| formula | symmetry | case | theory | remark | result |
|---|---|---|---|---|---|
| La₂Ni₄AgGe₃ | C222 | As(Ge) (4-fold site), 1 in 9 | DFT (r2SCAN) | - | density of states N(E) averaged over approximately E_F ± 0.4 eV 0.646 states/eV per atom |
| La₂CoAl₈ | Cmmm | - | DFT (r2SCAN) | - | density of states N(E) averaged over approximately E_F ± 0.4 eV 0.328 states/eV per atom |
| NdP5 | P21/m | - | hybrid DFT (HSE06) | doubtful: the result may owe much to the strain of another method's geometry | density of states N(E) averaged over approximately E_F ± 0.4 eV 0.075 states/eV per atom |
| HgSbP | P3m1 | - | MS0 | - | density of states N(E) averaged over approximately E_F ± 0.4 eV 0.297 states/eV per atom |
| La₂Sn₅ | P2/m | Nᵢ×, 28-atom cell | hybrid DFT (HSE06) | - | density of states N(E) averaged over approximately E_F ± 0.4 eV 0.409 states/eV per atom |
| Fe₁₃Ge₃ | Pm3̄m | Mg(Fe) (site 2 of 4), 1 in 26 | DFT (r2SCAN) | - | density of states N(E) averaged over approximately E_F ± 0.4 eV 0.709 states/eV per atom; spin polarization P close to the Fermi level -49.44 %; net spin magnetization integrated over the cell 63.44 μB; max. atomic spin moment m_s 2.876 μB |
| SrMgPt2Zn | I-4m2 | - | DFT (r2SCAN) | - | density of states N(E) averaged over approximately E_F ± 0.4 eV 0.330 states/eV per atom |
| LaCu₆Si₂ | P4/mmm | V(Cu)× (8-fold site), 36-atom cell | DFT-PBEsol | - | density of states N(E) averaged over approximately E_F ± 0.4 eV 0.361 states/eV per atom |